DFT results

DFT-r2SCAN gives RuCuCa2O6 in P21/c a phonon band centre of 328 cm^-1, a θD (from mean phonon frequency) of 630 K, a width of the largest phonon bandgap of 20 cm^-1, a zero-point vibrational energy of 61.1 meV/atom and a specific heat capacity at constant volume cV (T = 298 K) of 0.584 J/(g K).
r²SCAN+rVV10 gives Ag2MgGeSe4 in I-4 an average vibrational frequency of the silver atoms of 72 cm^-1, an average vibrational frequency of the magnesium atoms of 248 cm^-1, an average vibrational frequency of the germanium atoms of 198 cm^-1 and an average vibrational frequency of the selenium atoms of 146 cm^-1.
r²SCAN+U gives UFeBa2O6 in Fm-3m an average vibrational frequency of the barium atoms of 98 cm^-1, an average vibrational frequency of the iron atoms of 239 cm^-1, an average vibrational frequency of the uranium atoms of 160 cm^-1 and an average vibrational frequency of the oxygen atoms of 342 cm^-1.
DFT-r2SCAN gives orthorhombic dicalcium stannide an average vibrational frequency of the calcium atoms of 147 cm^-1 and an average vibrational frequency of the tin atoms of 93 cm^-1.
DFT-r2SCAN predicts that Lu2CaO4 in Fd-3m has an average vibrational frequency of the calcium atoms of 232 cm^-1, an average vibrational frequency of the lutetium atoms of 138 cm^-1 and an average vibrational frequency of the oxygen atoms of 406 cm^-1.
DFT-r2SCAN predicts that SrBi2O3(TeO3) in R3 has an average vibrational frequency of the strontium atoms of 135 cm^-1, an average vibrational frequency of the bismuth atoms of 105 cm^-1, an average vibrational frequency of the tellurium atoms of 176 cm^-1 and an average vibrational frequency of the oxygen atoms of 341 cm^-1.
DFT-r2SCAN predicts that Y5Ge2O12 in C2/m has an average vibrational frequency of the yttrium atoms of 180 cm^-1, an average vibrational frequency of the germanium atoms of 241 cm^-1 and an average vibrational frequency of the oxygen atoms of 423 cm^-1.
DFT-r2SCAN gives Zn4P6N12S in I-43m an average vibrational frequency of the zinc atoms of 178 cm^-1, an average vibrational frequency of the phosphorus atoms of 592 cm^-1, an average vibrational frequency of the nitrogen atoms of 677 cm^-1 and an average vibrational frequency of the sulfur atoms of 267 cm^-1.
DFT-r2SCAN predicts that InCuSeS in R3m has a phonon band centre of 156 cm^-1, a θD (from mean phonon frequency) of 299 K, a width of the largest phonon bandgap of 31 cm^-1, a zero-point vibrational energy of 29.0 meV/atom and a specific heat capacity at constant volume cV (T = 298 K) of 0.325 J/(g K).
DFT-r2SCAN gives CuCa2O2F2 in I4/mmm a phonon band centre of 279 cm^-1, a θD (from mean phonon frequency) of 535 K, a width of the largest phonon bandgap of 0 cm^-1, a zero-point vibrational energy of 51.9 meV/atom and a specific heat capacity at constant volume cV (T = 298 K) of 0.693 J/(g K).
r²SCAN+rVV10 gives GaFe2AgTe4 in I-42m an average vibrational frequency of the silver atoms of 86 cm^-1, an average vibrational frequency of the iron atoms of 166 cm^-1, an average vibrational frequency of the gallium atoms of 161 cm^-1 and an average vibrational frequency of the tellurium atoms of 110 cm^-1.
DFT-r2SCAN predicts that MnMg3N4 in Pmn21 has an average vibrational frequency of the magnesium atoms of 305 cm^-1, an average vibrational frequency of the manganese atoms of 371 cm^-1 and an average vibrational frequency of the nitrogen atoms of 508 cm^-1.
r²SCAN+rVV10 predicts that Cs2Pt3Se4 in Fmmm has an average vibrational frequency of the cesium atoms of 57 cm^-1, an average vibrational frequency of the platinum atoms of 111 cm^-1 and an average vibrational frequency of the selenium atoms of 166 cm^-1.
r²SCAN+rVV10 predicts that Bi3TeS2 in P-3m1 has an average vibrational frequency of the bismuth atoms of 73 cm^-1, an average vibrational frequency of the tellurium atoms of 98 cm^-1 and an average vibrational frequency of the sulfur atoms of 174 cm^-1.
DFT-r2SCAN gives Pd4Sc5Si6 in Immm an average vibrational frequency of the scandium atoms of 206 cm^-1, an average vibrational frequency of the palladium atoms of 139 cm^-1 and an average vibrational frequency of the silicon atoms of 309 cm^-1.
DFT-r2SCAN gives CuAgF6 in P312 an average vibrational frequency of the silver atoms of 198 cm^-1, an average vibrational frequency of the copper atoms of 279 cm^-1 and an average vibrational frequency of the fluorine atoms of 300 cm^-1.
DFT-r2SCAN predicts that LaMgPd in P-62m has an average vibrational frequency of the lanthanum atoms of 85 cm^-1, an average vibrational frequency of the magnesium atoms of 205 cm^-1 and an average vibrational frequency of the palladium atoms of 80 cm^-1.
DFT-r2SCAN gives ZrCuYS4 in Imma a phonon band centre of 198 cm^-1, a θD (from mean phonon frequency) of 381 K, a width of the largest phonon bandgap of 0 cm^-1, a zero-point vibrational energy of 36.9 meV/atom and a specific heat capacity at constant volume cV (T = 298 K) of 0.430 J/(g K).
r²SCAN+U gives MnAgO2 in C2/m an average vibrational frequency of the silver atoms of 118 cm^-1, an average vibrational frequency of the manganese atoms of 272 cm^-1 and an average vibrational frequency of the oxygen atoms of 440 cm^-1.
DFT-r2SCAN gives cubic terbium(III) oxide an average vibrational frequency of the terbium atoms of 148 cm^-1 and an average vibrational frequency of the oxygen atoms of 406 cm^-1.
DFT-r2SCAN gives Er2S3 in Pnma an average vibrational frequency of the erbium atoms of 107 cm^-1 and an average vibrational frequency of the sulfur atoms of 246 cm^-1.
DFT-r2SCAN gives Al4SrSb2O12 in I4/m an average vibrational frequency of the strontium atoms of 89 cm^-1, an average vibrational frequency of the aluminum atoms of 429 cm^-1, an average vibrational frequency of the antimony atoms of 254 cm^-1 and an average vibrational frequency of the oxygen atoms of 509 cm^-1.
DFT-r2SCAN predicts that MoTe2O7 in P21/c has an average vibrational frequency of the molybdenum atoms of 271 cm^-1, an average vibrational frequency of the tellurium atoms of 180 cm^-1 and an average vibrational frequency of the oxygen atoms of 435 cm^-1.
DFT-r2SCAN predicts that CaBi2RuO8 in P2/m has a phonon band centre of 309 cm^-1, a θD (from mean phonon frequency) of 593 K, a width of the largest phonon bandgap of 35 cm^-1, a zero-point vibrational energy of 57.5 meV/atom and a specific heat capacity at constant volume cV (T = 298 K) of 0.353 J/(g K).
r²SCAN+rVV10 predicts that Al2SrTe4 in I422 has an average vibrational frequency of the strontium atoms of 83 cm^-1, an average vibrational frequency of the aluminum atoms of 280 cm^-1 and an average vibrational frequency of the tellurium atoms of 98 cm^-1.
DFT-r2SCAN gives AgZnPS4 in Pna21 an average vibrational frequency of the silver atoms of 70 cm^-1, an average vibrational frequency of the zinc atoms of 140 cm^-1, an average vibrational frequency of the phosphorus atoms of 398 cm^-1 and an average vibrational frequency of the sulfur atoms of 259 cm^-1.
r²SCAN+U gives BaFe2Se4O12 in P2/c an average vibrational frequency of the barium atoms of 84 cm^-1, an average vibrational frequency of the iron atoms of 242 cm^-1, an average vibrational frequency of the selenium atoms of 254 cm^-1 and an average vibrational frequency of the oxygen atoms of 425 cm^-1.
r²SCAN+rVV10 predicts that UNa8O6 in R-3 has an average vibrational frequency of the sodium atoms of 193 cm^-1, an average vibrational frequency of the uranium atoms of 160 cm^-1 and an average vibrational frequency of the oxygen atoms of 358 cm^-1.
DFT-r2SCAN gives HfRuIrGa in F-43m an average vibrational frequency of the hafnium atoms of 150 cm^-1, an average vibrational frequency of the ruthenium atoms of 185 cm^-1, an average vibrational frequency of the iridium atoms of 135 cm^-1 and an average vibrational frequency of the gallium atoms of 171 cm^-1.
DFT-r2SCAN gives Ta3Se4 in P63/m an average vibrational frequency of the tantalum atoms of 134 cm^-1 and an average vibrational frequency of the selenium atoms of 181 cm^-1.
DFT-r2SCAN predicts that Ru4CeP12 in Im-3 has an average vibrational frequency of the cerium atoms of 87 cm^-1, an average vibrational frequency of the ruthenium atoms of 222 cm^-1 and an average vibrational frequency of the phosphorus atoms of 332 cm^-1.
DFT-r2SCAN predicts that V5Te4 in C2/m has an average vibrational frequency of the vanadium atoms of 200 cm^-1 and an average vibrational frequency of the tellurium atoms of 118 cm^-1.